## InP/Ge with a cation-terminated interface and Sn–Al pairs at +1.8% strain
GGA-PBEsol results
magnitude of the barrier strain: 1.72 %